Calculated properties

1. TaW3Si8 (space group Pmmm): SevenNet-l3i5 (machine-learned potential) shear modulus (Hill average) 96.79 GPa, Young's modulus (Hill average) 252.1 GPa
2. NiAs-type MnSb (space group P63/mmc), spins ferromagnetic: MS2 net magnetic moment 1.69 μB per atom [expt.: MnSb (NiAs type, P63/mmc): saturation moment per atom = 1.76 μB]
3. Ga3ScO6 (space group R3): DFT (PBE) volume 10.6 Å³ per atom
4. La2BiF2Cl (space group P4mm): PET-MAD-S 1.6 (machine-learned potential) (remark: doubtful: the cell is unstable against strain in DFT) bulk modulus 71 GPa
5. Pb2SbNbO6 (space group Amm2), +1% (010) biaxial strain: MACE-MPA-0 (machine-learned potential) volume 20.1 Å³ per atom
6. LaPb2NbO6 (space group Amm2): MACE-MPA-0 (machine-learned potential) volume 18.7 Å³ per atom
7. InAlO3 (space group R3m): r2SCAN meta-GGA (remark: doubtful) density of states within about 0.2 eV of the Fermi level 0.075 states/eV per atom
8. Ga2Al3P5 (space group I-4m2), external pressure of 6 GPa: DFT (PBE) (remark: doubtful) mean electron effective mass 0.35 electron masses